Calculated properties

Task: estimate the r²SCAN+rVV10//rev-vdW-DF2 result for H atom transfer from adsorbed HCHO to the Al-terminated θ-CuAl2(001) surface, leaving HCO* (remark: not checked against measurements).
Answer: energy of reaction with all species adsorbed separately 0.86 eV